DFT results

Compound  System  Method  Remark  Result
low-density amorphous structure of InGaZnO₄ at 4.75 grams per cubic centimetre  O atom (bonded to 1 In, 1 Ga and 1 Zn; 2.87 Å from the defect) at an O vacancy holding one H (charge +1; as H on metal; the missing O was bonded to 1 In and 2 Ga; nearest metals In at 2.0 Å, Ga at 2.7 Å, Ga at 2.9 Å, Zn at 3.2 Å and Zn at 3.3 Å)  r²SCAN  such values missed their lab check; a learned potential made the glass; includes a lasting rearrangement of the glass  nuclear quadrupole coupling constant C_Q of ¹⁷O 5.25 MHz; quadrupole asymmetry parameter η 0.31
amorphous In-Ga-Zn oxide (In:Ga:Zn = 1:3:6)  O atom (bonded to 1 In, 1 Ga and 2 Zn; 3.23 Å from the defect) at an O vacancy holding one H (charge +1; as H on metal; the missing O was bonded to 1 Ga and 3 Zn; nearest metals Ga at 1.7 Å, Zn at 2.1 Å, Zn at 2.4 Å, Zn at 2.8 Å and Zn at 3.3 Å)  HSE06 on r2SCAN geometries  such values missed their lab check; a learned potential made the glass  nuclear quadrupole coupling constant C_Q of ¹⁷O -3.20 MHz